First-principles data

the gas-phase dissociation Sb(OMe)3⁻ → Sb(OMe)2⁻ + OCH3 by ωB97M-V//ωB97X-D3(BJ) (remark: not checked against measurements) => D(0 K) 2.20 eV
gas-phase dissociation Mo(acac)2⁺ → Mo(acac) + acac⁺ (rearranged), acac: acetylacetonato by ωB97M-V//ωB97X-D3(BJ) (remark: not checked against measurements; a ground state's spin is unsure) => D(0 K) 7.84 eV
gas-phase dissociation HfCp2H2⁻ → HfCpH2⁻ + Cp by ωB97M-V//ωB97X-D3(BJ) (remark: not checked against measurements; a ground state's spin is unsure) => D(0 K) 4.74 eV
the gas-phase dissociation WO(OH)2⁻ → WO(OH)⁻ + OH by ωB97M-V//ωB97X-D3(BJ) (remark: not checked against measurements; a ground state's spin is unsure) => D(0 K) 4.66 eV
gas-phase dissociation IrCp(N2)⁺ → Ir(N2) + Cp⁺ by ωB97M-V//ωB97X-D3(BJ) (remark: not checked against measurements) => D(0 K) 5.22 eV
Bi-atom loss from Bi(NH₂)⁻ to give NH₂⁻ in the gas phase by ωB97M-V//ωB97X-D3(BJ) (remark: not checked against measurements) => D(0 K) 2.41 eV
the gas-phase dissociation MoO2Cl2(AsH3)⁺ → MoO2Cl2⁺ + AsH3 by ωB97M-V//ωB97X-D3(BJ) (remark: not checked against measurements) => D(0 K) 2.64 eV
gas-phase dissociation ZnCl(OEt)⁺ → Zn(OEt)⁺ + Cl by ωB97M-V//ωB97X-D3(BJ) (remark: not checked against measurements) => D(0 K) 3.18 eV
gas-phase dissociation Fe(CO)3(SMe2)⁺ → Fe(CO)3⁺ + Me2S by ωB97M-V//ωB97X-D3(BJ) (remark: not checked against measurements; far from the other functionals; a ground state's spin is unsure) => D(0 K) 1.53 eV
gas-phase dissociation WOCl4(OMe2)⁻ → WCl4(OMe2) + O⁻ by ωB97M-V//ωB97X-D3(BJ) (remark: not checked against measurements) => D(0 K) 7.74 eV
gas-phase dissociation RuEt(CO)⁺ (rearranged) → RuEt + CO⁺ by ωB97M-V//ωB97X-D3(BJ) (remark: not checked against measurements; a ground state's spin is unsure; a species has a lower, rearranged form) => D(0 K) 9.45 eV
gas-phase dissociation Hf(tBu)Cl3⁻ → Hf(tBu)Cl2 + Cl⁻ by ωB97M-V//ωB97X-D3(BJ) (remark: not checked against measurements) => D(0 K) 2.62 eV
unimolecular decomposition GeOBr⁻ → O⁻ + GeBr in vacuum by ωB97M-V//ωB97X-D3(BJ) (remark: not checked against measurements) => D(0 K) 6.07 eV
the gas-phase dissociation TaCl4(OAc)⁻ → TaCl4⁻ + OAc by ωB97M-V//ωB97X-D3(BJ) (remark: not checked against measurements; a ground state's spin is unsure) => D(0 K) 4.88 eV
the gas-phase dissociation TaCl(NH2)⁺ → Ta(NH2) + Cl⁺ by ωB97M-V//ωB97X-D3(BJ) (remark: not checked against measurements; a ground state's spin is unsure) => D(0 K) 10.77 eV
the gas-phase dissociation GaO⁻ → Ga⁻ + O by ωB97M-V//ωB97X-D3(BJ) (remark: not checked against measurements; an atom's spin-orbit lowering may be too small) => D(0 K) 6.36 eV
gas-phase dissociation ZnMeBr⁺ → ZnBr + CH3⁺ by ωB97M-V//ωB97X-D3(BJ) (remark: not checked against measurements) => D(0 K) 2.76 eV
NI⁺ → N⁺ + I in the gas phase by ωB97M-V//ωB97X-D3(BJ) (remark: not checked against measurements; spin-contaminated) => D(0 K) 6.25 eV
gas-phase dissociation MoOCl(NEtMe)⁺ → MoOCl⁺ + NEtMe by ωB97M-V//ωB97X-D3(BJ) (remark: not checked against measurements) => D(0 K) 4.16 eV
gas-phase dissociation SiH(NsBu2)⁺ → SiH + NsBu2⁺ (rearranged) by ωB97M-V//ωB97X-D3(BJ) (remark: not checked against measurements) => D(0 K) 0.89 eV
gas-phase dissociation CF2=CFCH=CH2⁺ → CH2CHCCF2 + F⁺, parent molecule: 1,1,2-trifluoro-1,3-butadiene by ωB97M-V//ωB97X-D3(BJ) (remark: not checked against measurements) => D(0 K) 13.52 eV
gas-phase dissociation Hf(NEtMe)3⁺ (rearranged) → Hf(NEtMe)2⁺ (rearranged) + NEtMe by ωB97M-V//ωB97X-D3(BJ) (remark: not checked against measurements) => D(0 K) 4.29 eV
gas-phase dissociation Pd(allyl)H⁻ → Pd(allyl)⁻ (rearranged) + H by ωB97M-V//ωB97X-D3(BJ) (remark: not checked against measurements) => D(0 K) 2.76 eV
gas-phase dissociation Ir(OMe)2⁺ → Ir(OMe)⁺ + OCH3 by ωB97M-V//ωB97X-D3(BJ) (remark: not checked against measurements; unsure, as CCSD(T) disagrees) => D(0 K) 4.25 eV